Simulation summary

## bcc W(100) with 8.1 N atoms per nm², deposited at random and annealed, mean of 2 samples, 161 Å² surface cell
PBEsol + spin-orbit coupling + Boltzmann transport results
remark: the same calculation in r2SCAN missed its lab check; the bare face reconstructs in this cell
complement of the specularity parameter, 1 - p (0 for specular scattering): 0.760
Δρ·d per surface, thick-film limit: 15.36 μΩ cm nm

## C54 TiSi2(001) with one adsorbed N atom per cell, 157 Å² surface cell, with a the shortest axis and c the longest
PBEsol + Boltzmann transport results
remark: the same calculation in r2SCAN missed its lab check on pure metals; the bare face reconstructs in this cell
complement of the specularity parameter, 1 - p (0 for specular scattering): 0.377
⟨Δρ·d⟩ per surface, average over current directions, thick film: 6.21 μΩ cm nm
one surface's contribution to (ρ − ρ0)d in a thick film with current along [100]: 5.99 μΩ cm nm
one surface's contribution to (ρ − ρ0)d in a thick film with current along [010]: 6.44 μΩ cm nm
diffuse scattering cross section per defect: 20.5 Å²
surface-defect resistivity increase times thickness, referred to the clean surface, per 1 nm⁻² of defects: 3.39 μΩ cm nm